First-principles data

Within r2SCAN, Pd2Si [P-62m] (Fe2P-type structure, in shear on (01-10) along [0001], other stresses relaxed) (remark: past the first instability in r2SCAN) is found to have a true shear stress (at 10.5% shear strain) of 9.88 GPa, a true shear stress (at 14% shear strain) of 12.2 GPa, a true shear stress (at 15.8% shear strain) of 12.8 GPa, a true shear stress (at 16.7% shear strain) of 12.9 GPa, a true shear stress (at 17.5% shear strain) of 12.8 GPa and a true shear stress (at 17.9% shear strain) of 11.5 GPa.
GaP [F-43m] (sheared along [11-2] on (111), cell otherwise free to relax) was studied in PBEsol, where its true shear stress (at 21% shear strain) equals 6.09 GPa, its true shear stress (at 24.5% shear strain) equals 6.41 GPa, its true shear stress (at 28% shear strain) equals 6.55 GPa, its true shear stress (at 31.5% shear strain) equals 6.62 GPa, its true shear stress (at 35% shear strain) equals 6.57 GPa and its true shear stress (at 38.5% shear strain) equals 6.43 GPa.
Within r2SCAN, AlTi2N [P63/mmc] (Mₙ₊₁AXₙ structure, (0001) plane sheared along [1-100], remaining stresses relaxed to zero) is found to have a true shear stress (at 13.1% shear strain) of 12.6 GPa, a true shear stress (at 13.6% shear strain) of 12.5 GPa and a true shear stress (at 14% shear strain) of 12.1 GPa.
AlTi [P4/mmm] (CuAu-type (L1₀), relaxed shear in the (111)[11-2] slip system) was studied in r2SCAN (remark: run without spin, though a magnetic state lies lower at the highest stress), where its true shear stress (at 1.4% shear strain) equals 0.80 GPa, its true shear stress (at 3.5% shear strain) equals 1.89 GPa, its true shear stress (at 7% shear strain) equals 3.22 GPa and its true shear stress (at 10.5% shear strain) equals 4.20 GPa.